Simulation summary

r2SCAN meta-GGA predicts that ordered Sn0.25Ge0.75 (space group P-4m2, No. 115) has an a of 4.170 Å, a c lattice constant of 5.927 Å, a volumetric mass density of 5.424 g cm⁻³ and an average nearest-neighbour interatomic distance of 2.529 Å. r2SCAN meta-GGA predicts that NiBa3O4 (space group R-3c, No. 167) has an a of 7.825 Å, a c lattice constant of 16.67 Å, a volumetric mass density of 6.027 g cm⁻³ and an average nearest-neighbour interatomic distance of 2.276 Å. r2SCAN meta-GGA gives PbCu2Te3 (space group Imm2, No. 44) (pressurized to 2 GPa) an a of 4.306 Å, a lattice parameter b of 13.10 Å, a c lattice constant of 6.093 Å, a volumetric mass density of 6.928 g cm⁻³, an average nearest-neighbour interatomic distance of 2.595 Å and an average nearest-neighbor distance at the 4-coordinate Pb site of 2.934 Å. rVV10 gives VMoSeTe3 (space group P3m1, No. 156) an a of 3.560 Å, a c lattice constant of 27.50 Å, a volumetric mass density of 6.698 g cm⁻³ and an average nearest-neighbour interatomic distance of 2.683 Å.